Calculated properties

With vdW-DF-C09, we obtain for ScBi3Sb2Se9 in P3m1, #156 a me* of 0.23 m_0.

Calculations on Sr3Al2O6 in I4/mmm, #139 with revPBE0 yield a calculated bandgap of 4.4 eV. Experiment gives Sr3Al2O6 (Pa-3) a band gap of 6.3 eV.

With HSE03, we obtain for Mn5Pb2Al in I4/mmm, #139 (remark: doubtful: it relaxed to a cell whose proportions differ from the given one's by over 8%) an average DOS within approximately ±0.2 eV of the Fermi level of 0.436 states/eV per atom, a spin polarization around the Fermi energy of -27.46 %, a shear modulus (VRH average) of 16.19 GPa, an aggregate Young's modulus Y (VRH) of 43.04 GPa, an elastic stiffness constant C11 of 108.5 GPa and an elastic stiffness constant C12 of 19.42 GPa.

With HSE06@PBE, we obtain for GeBi2Sb2Te7 in P-3m1, #164 (uniaxial strain ε = -2.25% along [11-20]) a calculated smallest valence-to-conduction band gap at the same k-point of 0.433 eV.